F10NbSb [P-1], n-type conduction; HSE06+SOC (remark: The electrons are so heavy that they may hop rather than move in bands, which the calculation assumes); Seebeck coefficient (1e+18 cm⁻³ doping, 600 K) -789 μV/K; Seebeck coefficient (1e+19 cm⁻³ doping, 600 K) -591 μV/K; Seebeck coefficient (1e+20 cm⁻³ doping, 600 K) -392 μV/K; Seebeck coefficient (1e+21 cm⁻³ doping, 600 K) -188 μV/K
BiSbTe [Pnma], valence-band holes; r2SCAN+SOC (remark: The undoped crystal's own electrons and holes change the coefficient by 10 μV/K or more up to 10²⁰ per cm³ at 300 K, up to 10²⁰ at 600 K and up to 10²¹ at 900 K, and the second set's often at heavier doping and lower temperature too. Those values, of which some even have their sign reversed, hang on the overlap, and on giving electrons and holes the same relaxation time. r2SCAN can close a real gap. HSE06 gives these bands no gap); Seebeck coefficient (1e+18 cm⁻³ doping, 300 K) -5 μV/K; Seebeck coefficient (1e+19 cm⁻³ doping, 300 K) -1 μV/K; Seebeck coefficient (1e+20 cm⁻³ doping, 300 K) 39 μV/K; Seebeck coefficient (1e+21 cm⁻³ doping, 300 K) 23 μV/K
AsAuO3 [C2/m], for T = 300 K; r2SCAN; phonon frequency below which 50% of the heat is carried for a grain size of 100 nm 104 cm^-1; phonon frequency below which 90% of the heat is carried for a grain size of 100 nm 281 cm^-1
TaW3 [Immm]; PBEsol+SOC; electrical resistivity along the a axis at room temperature 4.3 μΩ cm; ρ (I ∥ b) at room temperature 4.4 μΩ cm; ρ (I ∥ c) at room temperature 4.8 μΩ cm
trirutile magnesium tantalate, n-type conduction; r2SCAN+SOC; Seebeck coefficient (1e+18 cm⁻³ doping, 600 K) -734 μV/K; Seebeck coefficient (1e+19 cm⁻³ doping, 600 K) -536 μV/K; Seebeck coefficient (1e+20 cm⁻³ doping, 600 K) -337 μV/K; Seebeck coefficient (1e+21 cm⁻³ doping, 600 K) -141 μV/K
Sc2GeTe4 [C2/m]; r2SCAN+rVV10; volume 29 Å³/atom
Ca4P2Te [I-42d]; r2SCAN+rVV10 and r2SCAN; Fröhlich coupling constant α for holes 1.06; polaronic binding energy of a hole 35 meV; m_pol (holes) 0.62 m_0; mean longitudinal optical phonon energy 33 meV
MnO8P2Sn [P21/m], for T = 300 K; r2SCAN+U; grain-interior phonon thermal conductivity parallel to a at 100 nm grain size 3.4 W m-1 K-1; single-grain lattice thermal conductivity κ_l (b axis, 100 nm grain) 3.9 W m-1 K-1; lattice thermal conductivity κ_L of an individual 100 nm crystallite along the c axis 2.8 W m-1 K-1
nickel phosphorus trisulfide (NiPS3) [C2/m]; HSE06; electronic part of the relative permittivity (ε_el) 6.41; index of refraction 2.53; birefringence δ 0.655; sub-bandgap reflectance 0.188; high-frequency polarizability α_∞ 14.2 Å³ per formula unit
ZnTe [P6422]; HSE06+SOC; equilibrium electron-hole pair density of the undoped crystal at 900 K 1.2e+16 cm⁻³
GeHgSe [Pmn21]; HSE06+SOC; ratio of a-axis electrical conductivity to relaxation time at room temperature without doping 0.00085 ×10¹⁸ per Ω m s; ratio of a-axis electrical conductivity to relaxation time at 600 K without doping 0.17 ×10¹⁸ per Ω m s; ratio of a-axis electrical conductivity to relaxation time at 900 K without doping 1.2 ×10¹⁸ per Ω m s; undoped electrical conductivity over relaxation time along the b axis at room temperature 0.00076 ×10¹⁸ per Ω m s; undoped electrical conductivity over relaxation time along the b axis at 600 K 0.15 ×10¹⁸ per Ω m s; undoped electrical conductivity over relaxation time along the b axis at 900 K 1.1 ×10¹⁸ per Ω m s
NiInCr4S8 [F-43m]; r2SCAN; formation energy relative to the convex hull 0.0 meV atom⁻¹; cohesive energy 4.14 eV per atom; crystal density 4.19 g cm⁻³
Co3FeSe4 [Cm]; r2SCAN+U and HSE06; electronic part of the relative permittivity (ε_el) 6.99; ionic permittivity 2.11; index of refraction 2.64; birefringence δ 0.212; sub-bandgap reflectance 0.204; high-frequency polarizability α_∞ 29.4 Å³ per formula unit
potassium dibromotetranitroplatinate(IV) (K2Pt(NO2)4Br2) [P21/c]; r2SCAN (remark: without LO-TO splitting); highest Γ-point phonon frequency 1524 cm^-1
IrMg3O6 [R-3], for T = 600 K; r2SCAN; phonon frequency below which 50% of the heat is carried for a grain size of 100 nm 74 cm^-1; phonon frequency below which 90% of the heat is carried for a grain size of 100 nm 261 cm^-1
Sr2BN2Br [R-3m]; r2SCAN; frequency ω of the strongest infrared-active mode 1754 cm^-1; I_IR of the strongest band 1688 km/mol; ΣI_IR 3169 km/mol; wavenumber of the highest-lying longitudinal polar phonon 1806 cm^-1
Cs2Hg3I8·H2O [Cm]; r2SCAN+rVV10 and r2SCAN (remark: signs depend on the cell's orientation); e11 component of the piezoelectric stress tensor -0.06 C m⁻²; e12 component of the piezoelectric stress tensor 0.01 C m⁻²; e13 component of the piezoelectric stress tensor 0.04 C m⁻²; e15 component of the piezoelectric stress tensor -0.01 C m⁻²; e24 component of the piezoelectric stress tensor -0.09 C m⁻²; e26 component of the piezoelectric stress tensor 0.14 C m⁻²
tetragonal SrZrO3 [I4/mcm], electrons; r2SCAN+SOC; Seebeck coefficient (1e+18 cm⁻³ doping, 600 K) -649 μV/K; Seebeck coefficient (1e+19 cm⁻³ doping, 600 K) -452 μV/K; Seebeck coefficient (1e+20 cm⁻³ doping, 600 K) -260 μV/K; Seebeck coefficient (1e+21 cm⁻³ doping, 600 K) -104 μV/K
BaCu2F7 [C2/c], for T = 300 K; r2SCAN; phonon frequency below which 50% of the heat is carried 45 cm^-1; phonon frequency below which 90% of the heat is carried 139 cm^-1
FeO6Si2Zn [C2/c]; r2SCAN+U; avg. on-site spring constant k of Zn 198 N/m; avg. on-site spring constant k of Fe 165 N/m; avg. on-site spring constant k of Si 731 N/m; avg. on-site spring constant k of O 329 N/m
As4Ba3Si2 [C2/c], for T = 600 K; r2SCAN+rVV10; phonon frequency below which 50% of the heat is carried 31 cm^-1; phonon frequency below which 90% of the heat is carried 96 cm^-1
BaO5Zr2 [C2/m], for T = 300 K; r2SCAN; median group velocity of heat-carrying phonons along the direction of lowest thermal conductivity 1.7 km s⁻¹; median phonon lifetime (heat-carrying modes, minimum-κ direction) 3.5 ps
KNbS2 [P63/mmc]; r2SCAN+SOC (remark: The undoped crystal's own electrons and holes change the coefficient by 10 μV/K or more up to 10¹⁸ per cm³ at 900 K, and the second set's often at heavier doping and lower temperature too. Those values hang on the gap, and on giving electrons and holes the same relaxation time. r2SCAN usually makes a gap too narrow. HSE06 gives these bands a gap of 1.29 eV); equilibrium electron-hole pair density of the undoped crystal at 600 K 1e+16 cm⁻³; equilibrium electron-hole pair density of the undoped crystal at 900 K 4.7e+17 cm⁻³
Ge3LaRu [I4mm]; r2SCAN; r.m.s. band velocity at the Fermi level 0.55 ×10⁶ m/s; logarithmic average phonon frequency ω_log 15 meV; α²F(ω)/ω-weighted RMS phonon energy 18 meV; λ⟨(ħω)²⟩ 110 meV²; energy below which phonons contribute 50% of the EPC constant λ 15 meV; maximum phonon energy 36 meV
TlHgCl3 [Pnma], holes; HSE06+SOC; Seebeck coefficient (1e+18 cm⁻³ doping, 600 K) 688 μV/K; Seebeck coefficient (1e+19 cm⁻³ doping, 600 K) 490 μV/K; Seebeck coefficient (1e+20 cm⁻³ doping, 600 K) 293 μV/K; Seebeck coefficient (1e+21 cm⁻³ doping, 600 K) 110 μV/K
Ga2Mg3Se6 [R3]; r2SCAN and r2SCAN+rVV10 (remark: signs depend on the cell's orientation); linear electrooptic coefficient r11 (ionic term) -0.28 pm/V; linear electrooptic coefficient r33 (ionic term) 0.05 pm/V; linear electrooptic coefficient r51 (ionic term) 0.00 pm/V; linear electrooptic coefficient r13 (ionic term) -0.12 pm/V; linear electrooptic coefficient r41 (ionic term) 0.15 pm/V; linear electrooptic coefficient r22 (ionic term) -0.12 pm/V
calcium metatantalate (CaTa2O6) [C2/m]; r2SCAN; electronic part of the relative permittivity (ε_el) 3.71; ionic permittivity 9.07; index of refraction 1.93; birefringence δ 0.178; sub-bandgap reflectance 0.100; high-frequency polarizability α_∞ 14.0 Å³ per formula unit
As2SrZn2 [P-3m1]; r2SCAN; axial strain ε_a (%) at a volume strain of 1% 0.32; percent expansion of the c axis for 1% volume expansion 0.36
InS4Sb [P2/m]; HSE06+SOC; equilibrium electron-hole pair density of the undoped crystal at 600 K 1.8e+15 cm⁻³; equilibrium electron-hole pair density of the undoped crystal at 900 K 1.5e+17 cm⁻³
SSe2 [C2], for T = 600 K; r2SCAN+rVV10; phonon frequency below which 50% of the heat is carried for a grain size of 100 nm 45 cm^-1; phonon frequency below which 90% of the heat is carried for a grain size of 100 nm 103 cm^-1
B4F2Gd4O11 [C2/c], for T = 600 K; r2SCAN; phonon frequency below which 50% of the heat is carried 57 cm^-1; phonon frequency below which 90% of the heat is carried 471 cm^-1
Ca2InRhO6 [P21/c]; r2SCAN; F_vib(50 K) 60 meV atom⁻¹; F_vib(100 K) 59 meV atom⁻¹; F_vib(200 K) 49 meV atom⁻¹; F_vib(298 K) 32 meV atom⁻¹; F_vib(600 K) -58 meV atom⁻¹; F_vib(1000 K) -234 meV atom⁻¹